Calculated properties

According to r2SCAN+rVV10, a free-standing (010) film of 6 cation layers cut from polar orthorhombic (Pca21) ZrO2 (polar axis c, 2×1 cell, bare, doped with 1 Al for Zr and 1 interstitial H per 54 Å² cell, dopants in the second cation layer) (remark: not checked against measurements; the k-mesh can miss a band edge) has an ionisation energy (face near the dopants) of 7.84 eV, an ionisation energy (far face) of 8.01 eV, an electron affinity (face near the dopants) of 4.16 eV, an electron affinity (far face) of 4.33 eV and a theoretical band gap (counting any surface states) of 3.68 eV.

According to PBEsol on HSE06 geometries, a B–Mg defect pair (B_{Si}–Mg_{Si}) in 4H-carborundum (4H polytype, charge -2, spin 1/2, on the quasi-cubic site of Si and the quasi-cubic site of Si, about C1 symmetry, nucleus: Si with 4 C at 1.87 to 1.91 Å, 1.88 Å from the atom with the most spin) has a net spin on the atom (in its Voronoi cell) of 0.015 electrons.